| Compound | Case | Theory | Remark | Initial-state oxygen 1s core-electron binding energy minus its mean value in the film without defects [eV] | O 1s binding energy shift in the initial-state approximation, relative to the same atom without the defect [eV] |
|---|---|---|---|---|---|
| am-InGaZnO4 | O atom (bonded to 1 Ga and 3 Zn; 3.09 Å from the defect) at an O vacancy holding one H (charge +1; as H on metal; the missing O was bonded to 1 Ga and 2 Zn; nearest metals Ga at 1.7 Å, Zn at 2.2 Å, Zn at 2.3 Å, Ga at 3.2 Å and Ga at 3.4 Å) | r²SCAN | not checked against measurements; a learned potential made the glass; without the cell's charged background, about 0.2 eV higher per unit of positive charge; with the core hole its sign may differ | 0.45 | 0.11 |
| non-crystalline In–Ga–Zn oxide with [In]:[Ga]:[Zn] = 5:1:3 | O atom (bonded to 4 In; 3.89 Å from the defect) at an O vacancy holding two H (charge +2; as one H on metal and a hydroxyl; the missing O was bonded to 3 In and 1 Ga; nearest metals Ga at 1.8 Å, In at 2.3 Å, In at 2.3 Å, In at 2.3 Å and In at 3.5 Å) | r²SCAN | not checked against measurements; a learned potential made the glass; without the cell's charged background, about 0.2 eV higher per unit of positive charge; with the core hole its sign may differ | 0.33 | 0.23 |